Q: What does r²SCAN ΔSCF on r²SCAN+rVV10 geometries give for a surface Cu atom (bonded to 9 Cu, and to As of the adsorbate; 0.1 Å above the adsorbate-free surface's top heavy atom) beside intact adsorbed AsH3 on bare (111)-oriented copper surface (adsorbate coverage of 1.14 per nm²) (remark: its lab check passed, but had no case like this)?
A: The Cu 2p3/2 binding energy (referenced to the Fermi level, calibrated to one measured line) is 932.98 eV, the Cu 2p3/2 CLS relative to the substrate component is 0.18 eV, the Cu 2p3/2 XPS shift due to initial-state effects, measured from the substrate's own peak is 0.26 eV and the final-state (screening) contribution to the Cu 2p3/2 binding energy shift from the substrate line is -0.08 eV.

Q: What does r²SCAN ΔSCF on r²SCAN+rVV10 geometries give for a Ti atom (in C6H18N3Ti; bonded to 3 N, and to O of the surface) of the adsorbed product of the step O-H* + Ti(NMe2)4 → O-Ti(NMe2)3* + HNMe2 on (001)-oriented anatase TiO2 after surface hydroxylation (4.7 × 10¹⁴ terminal OH groups/cm²) (adsorbate coverage of 0.78 per nm²) (remark: not checked against measurements; the real surface's full reconstruction is left out; the product may have lower forms; less sure for a transition metal in a compound)?
A: The core-level Ti 2p3/2 binding-energy shift (relative to Ti bonded to 4 N in gaseous Ti(NMe2)4) is 0.44 eV, the initial-state part of the Ti 2p3/2 shift (relative to Ti bonded to 4 N in gaseous Ti(NMe2)4) is 1.18 eV and the final-state (screening) part of the Ti 2p3/2 shift (relative to Ti bonded to 4 N in gaseous Ti(NMe2)4) is -0.74 eV.

Q: What does PBEsol with a finer k-mesh on r²SCAN+rVV10 geometries give for a shorted capacitor of polar (Pca21) Hf0.5Zr0.5O2 (001) between W(110) electrodes (6 cation planes thick, ordered alloy, bcc W strained to fit the film, abrupt single-domain model, polarization counted from cubic fluorite) (remark: the same calculation in r2SCAN+rVV10 missed its lab check; the film is so thin that its interfaces distort its middle; includes any change in the interface's bonding)?
A: The change in the interfacial barrier EC − EF on ferroelectric switching (P away from minus toward the electrode) is -0.22 eV.

Q: What does rev-vdW-DF2 give for SiH2OC(CH3)(CHC(CH3)(O))(ads) on Mo(111) (remark: some starts fell apart, so it may be short-lived)?
A: The oxygen–silicon bond length in the adsorbate is 1.82 angstrom and the silicon–hydrogen bond length in the adsorbate is 1.64 angstrom.

Q: What does ωB97M-V//ωB97X-D3(BJ) give for the gas-phase ion-pair formation e⁻ + SbH2(vinyl) → SbH(vinyl)⁺ + H⁻ + e⁻ (remark: not checked against measurements)?
A: The reaction threshold energy from thermochemistry at 0 K is 9.73 eV.

Task: estimate the r²SCAN+rVV10 result for the reaction SiMe3(NMe2) → SiMe3* + NMe2* (dissociative adsorption) on bare monoclinic ZrO2(-111) (1.33 nm² cell).
Answer: transition-state Bader charge of the reacting Zr atom 2.66 e, transition-state Bader charge of the reacting O atom -1.48 e, transition-state Bader charge of the reacting Si atom 2.98 e and transition-state Bader charge of the reacting N atom -1.33 e

Task: estimate the rev-vdW-DF2 result for CoCl2 on the Al/Co-terminated (110) surface of CoAl (remark: this method missed its lab check on binding energies).
Answer: harmonic ΔG_ads at 200 °C, 10 Pa -1.72 eV, harmonic ΔG_ads at 300 °C, 10 Pa -1.45 eV and harmonic ΔG_ads at 400 °C, 10 Pa -1.18 eV

Q: What does LAK on r²SCAN geometries give for an In atom (neighbours O at 2.04, 2.09, 2.11, 2.28 and 2.45 Å; nearest metal Ga at 2.90 Å; 3.59 Å from the defect) at an O vacancy (charge +1; the missing O was bonded to 1 In, 1 Ga and 1 Zn; nearest metals Ga at 2.1 Å, In at 2.1 Å, Zn at 2.5 Å, Zn at 3.2 Å and Ga at 3.4 Å) in amorphous In-Ga-Zn oxide (In:Ga:Zn = 1:3:6) (remark: a learned potential made the glass; this form is never the stable one in HSE06)?
A: The s-like net spin within the atom's PAW radius is 0.002 electrons, the on-site p spin magnetisation within the PAW radius is 0.000 electrons and the nd↑ − nd↓ in the atom's PAW sphere is 0.000 electrons.